DFT results

r2SCAN gives the (001) surface of LaCoO3 (Pnma) (5.4 Å film) an electron affinity of 4.42 eV. PBEsol predicts that a substitutional Pb impurity at the Al site (next to 1 Au and 3 Ge) in Al4AuCaGe2 (R-3m, rhombohedral) (1 out of 16) has a substitution energy E_sub of 1.24 eV. HSE06+D3(BJ) gives a sheet of Ca3Cu2O4Br2 (I4/mmm) (1 layer) a calculated E_gap of 0.00 eV. PET-OMAD-S (machine-learned potential) predicts that PdZn5 (P-62m, hexagonal) has an elastic tensor component C44 of 38.44 GPa, a νH of 0.335, a polycrystalline longitudinal elastic wave velocity vl of 4.297 km/s, a polycrystalline transverse sound velocity of 2.139 km/s and a θD from the mean sound velocity of 298.9 K. r2SCAN predicts that a substitutional Hg impurity at the Ga site (site 2 of 6) in a sheet of Ga6SeTe5 (1 out of 18) (remark: doubtful) has an ionisation energy of 5.22 eV. HSE06 predicts that a film, in (111) orientation, of FeGa6Y2 (approximately 15 Å thick, indexed in the ordered unit cell, with Zn on the outermost Ga sites) has a net spin moment of 0.32 μB/atom. PBEsol gives neutral Sr on the Tl site (site 2 of 2) in BaI6SrTl2 (R3, rhombohedral) (30-atom host supercell) a total magnetic moment per cell of 1 μB and a largest atomic spin magnetic moment of 0.268 μB. PBEsol predicts that AlTi (R-3m, rhombohedral) has an atomic volume of 16.5 Å3/atom. r2SCAN gives a (11-20)-oriented surface of C2GaGeMo4 (P-6m2, hexagonal) (6.2-Å-thick slab) a ⟨dNN⟩ of 2.188 angstrom, a slab thickness between the outermost nuclei of 5.000 angstrom and a minimum distance between any two atoms of 1.996 angstrom. r²SCAN+D3(BJ) gives neutral Mo on the vanadium site in MoTa2V3 (R-3m, rhombohedral) (24-atom supercell, elemental reference states) an E_form of 0.11 eV. r2SCAN gives hexagonal BRh an E_f of -0.43 eV per atom. r2SCAN gives C2F4Lu3Sc (Cm, monoclinic) an E_f of -2.70 eV per atom. BEEF-vdW gives FeNi2Pt (P4/mmm, tetragonal) a density of states within about 0.4 eV of the Fermi energy of 0.920 states/eV per atom, a spin polarization around the Fermi energy of -60.15 % and a largest atomic spin magnetic moment of 3.030 μB. PBEsol gives KLaSSe (R3m, rhombohedral) a θD from the mean sound velocity of 249.2 K. revTPSS predicts that Pb2CdS3 (Imm2) has a calculated widest DOS gap near the Fermi level EF of 0.781 eV and a calculated occupied-unoccupied gap of 0.781 eV. BLYP gives a film, in (110) orientation, of OsSbTa (approximately 13 Å thick, indexed in the ordered unit cell, with P on the outermost Sb sites) a calculated E_gap of 0.00 eV.